Calculated properties

compound	symmetry	functional	refractive index at 589 nm
SrAsSe₂F	#129	r²SCAN+rVV10 shifted to the HSE06 gap	1.74